α-cristobalite SiO2(101) slab with single (Q3) silanols at a coverage of 4.9 nm⁻², surface O atom (bonded to Si, and to Hf of the adsorbate; 0.4 Å below the adsorbate-free surface's top heavy atom) beside the adsorbed product of the step O-HfCl3* + MeNH2 → O-HfCl2(NHMe)* + HCl (earlier: HfCl4 binds at O-H and loses Cl as HCl), adsorbed at an areal density of 0.61/nm² by HSE06 ΔSCF on r²SCAN+rVV10 geometries (remark: its lab check passed, but had no case like this; the product may have lower forms) → O 1s core-level binding energy (CLBE, from the surface's pre-adsorption vacuum level, aligned to one measured peak) 537.08 eV, O 1s core-level shift with respect to the substrate line -0.87 eV